Formula	Space group	Functional	Result
KMgRhCl6	P312, No. 149	PBEsol	Voigt–Reuss–Hill shear modulus 9.41 GPa; E_VRH 24.42 GPa; elastic stiffness c11 44.64 GPa; elastic stiffness c12 17.83 GPa; elastic stiffness c13 12.50 GPa
Sr2PbSnO	P4/mmm	MACE-MPA-0 (machine-learned potential)	Voigt–Reuss–Hill shear modulus 30.02 GPa; E_VRH 74.30 GPa; maximum zone-centre vibrational frequency of the computational cell 211.9 cm-1; ν_H 0.237; longitudinal sound velocity v_l (polycrystalline) 3.654 km s⁻¹; speed of sound (shear waves, polycrystal) 2.144 km s⁻¹
BaLuCuSe3	Cmcm, No. 63	PET-MAD-S 1.6 (machine-learned potential)	Voigt–Reuss–Hill shear modulus 29.40 GPa; E_VRH 74.16 GPa; ν_H 0.261; longitudinal sound velocity v_l (polycrystalline) 3.668 km s⁻¹; speed of sound (shear waves, polycrystal) 2.085 km s⁻¹; Debye temperature Θ_D from the average sound velocity 235.8 K
SrNiZn2	R3m, No. 160	PET-OMat-S (machine-learned potential)	Voigt–Reuss–Hill shear modulus 20.12 GPa; E_VRH 52.90 GPa; elastic stiffness c11 109.6 GPa; elastic stiffness c12 53.12 GPa; elastic stiffness c13 14.15 GPa; elastic stiffness c33 70.23 GPa
In2Al5As4Sb3	R3m, No. 160	PBEsol	Voigt–Reuss–Hill shear modulus 28.84 GPa; E_VRH 74.08 GPa; elastic stiffness c11 99.06 GPa; elastic stiffness c12 38.18 GPa; elastic stiffness c13 32.04 GPa; elastic stiffness c33 112.8 GPa
V4GaGeC2	P-6m2, No. 187	PET-OMat-S (machine-learned potential)	Voigt–Reuss–Hill shear modulus 116.3 GPa; E_VRH 284.1 GPa; elastic stiffness c11 306.3 GPa; elastic stiffness c12 90.93 GPa; elastic stiffness c13 111.2 GPa; elastic stiffness c33 289.9 GPa
CdZn2Se2Te	P3m1, No. 156	PBEsol	Voigt–Reuss–Hill shear modulus 19.89 GPa; E_VRH 53.03 GPa; elastic stiffness c11 80.51 GPa; elastic stiffness c12 37.19 GPa; elastic stiffness c13 35.44 GPa; elastic stiffness c33 102.7 GPa
MgScRh	I4mm, No. 107	PBEsol	Voigt–Reuss–Hill shear modulus 39.89 GPa; E_VRH 102.1 GPa; elastic stiffness c11 147.6 GPa; elastic stiffness c12 61.37 GPa; elastic stiffness c13 62.46 GPa; elastic stiffness c33 74.54 GPa